Task: estimate the DFT (r2SCAN) result for a Sn_{Al} center in CuGa4Al in I4/mcm, tetragonal (substituted fraction x = 1/4).
Answer: near-Fermi-level density of states (DOS, window half-width ≈ 0.4 eV) 0.326 states/eV per atom

Q: What does DFT (r2SCAN) give for the CaRuCoAs2 (100) surface in I-4m2, tetragonal (5.9 Å thick) (remark: doubtful: the cell's symmetry or starting geometry may have kept it from a lower structure)?
A: The work function φ is 4.0 eV.

Q: What does hybrid DFT (HSE06) give for the SrAuIn (010) surface in Pnma, orthorhombic (4.7 Å thick) (remark: doubtful: it includes the strain energy of another functional's geometry)?
A: The surface energy is 0.7 J m-2.

Task: estimate the HSE12s result for the LaScSe2 (11-20) surface in R-3m, rhombohedral (4.0 Å thick).
Answer: work function φ 2.7 eV

Task: estimate the DFT (r2SCAN) result for BaPt2In in R-3m, rhombohedral.
Answer: average volume per atom 26 A^3/atom

Task: estimate the DFT (r2SCAN) result for CsKS in Pnma.
Answer: average volume per atom 35 A^3/atom

Task: estimate the hybrid DFT (HSE06) result for an ultrathin sheet of GeO (germanium monoxide) in Pmn21, orthorhombic (2 ML).
Answer: calculated lowest direct bandgap 3.174 eV

Task: estimate the DFT (r2SCAN) result for a V_{Ti} (q = 0) center in Ti4GeSi in P4/mcc, tetragonal (24-atom cell, μi = μi(pure element)).
Answer: energy of formation 3.9 eV

Task: estimate the r2SCAN+rVV10 result for a V_{Zr} (q = 0) center in ZrBr2I2 in P-1, triclinic (30-atom cell, μi = μi(pure element)) (remark: doubtful: it includes the strain energy of another functional's geometry).
Answer: energy of formation 8.0 eV

Task: estimate the DFT (r2SCAN) result for an Au_{Ru} center (site 4 of 4) in Ba2Ru7O18 in P-1, triclinic (substituted fraction x = 1/7) (remark: doubtful).
Answer: ΔE_sub 3.9 eV

Q: What does hybrid DFT (HSE06) give for RhMoO5 in Pmma, orthorhombic?
A: The largest atomic spin magnetic moment is 0.213 Bohr magnetons.

Task: estimate the PET-OMAD-S (machine-learned potential) result for a neutral W interstitial in NbW3Se5Te3 in P3m1 (36-atom cell, from the pure elements) (remark: doubtful: it includes the strain energy of another functional's geometry).
Answer: energy of formation 3.5 eV

Q: What does TASK give for Au2BrI in P42cm?
A: The conduction-band effective mass is 0.55 m0.

Q: What does rev-vdW-DF2 give for the Cu2HfS3 (100) surface in P21/m, monoclinic (18.1 Å thick)?
A: The E_vac − E_CBM is 4.6 eV.

Q: What does EV93 give for Mg4Pt2Ga3 in C2/m, monoclinic?
A: The near-Fermi-level density of states (DOS, window half-width ≈ 0.2 eV) is 0.254 states/eV per atom.

Task: estimate the hybrid DFT (HSE06) result for MgLaPdSi2 in I-4m2, tetragonal.
Answer: near-Fermi-level density of states (DOS, window half-width ≈ 0.4 eV) 0.213 states/eV per atom

Q: What does rev-vdW-DF2 give for HfPtSe3Te in Pm?
A: The ΔHf is -0.7 eV per atom.

Task: estimate the DFT (PBEsol) result for an Y_{Zr} center in ZrVB4 in P6/mmm, hexagonal (substituted fraction x = 1/4).
Answer: near-Fermi-level density of states (DOS, window half-width ≈ 0.4 eV) 0.285 states/eV per atom

Task: estimate the DFT (r2SCAN) result for the Ru4GeSi3 (110) surface in P4/mmm, tetragonal (6.2 Å thick).
Answer: near-Fermi-level density of states (DOS, window half-width ≈ 0.2 eV) 0.498 states/eV per atom

Task: estimate the DFT (PBEsol) result for Sc4Si2C in Fmmm, orthorhombic.
Answer: average volume per atom 18 A^3/atom

Task: estimate the hybrid DFT (HSE06) result for a Te_{P} center in In3NP2 in I-4m2, tetragonal (substituted fraction x = 1/10).
Answer: ΔE_sub 0.7 eV

Q: What does DFT (r2SCAN) give for a Hg_{In} center (2-fold site) in IrIn3 in P42/mnm, tetragonal (substituted fraction x = 1/24)?
A: The ΔE_sub is 0.0 eV.

Task: estimate the hybrid DFT (HSE06) result for an Ag_{Pt} center (next to 6 Al, 2 Ni and 4 Pt) in Pt3NiAl2 in C2/m, monoclinic (substituted fraction x = 1/18).
Answer: near-Fermi-level density of states (DOS, window half-width ≈ 0.4 eV) 0.247 states/eV per atom

Q: What does optPBE-vdW give for the (11-20) surface of Ga3Al2P3Sb2 in R3m (8.1 Å film)?
A: The E_vac − E_CBM is 4.2 eV.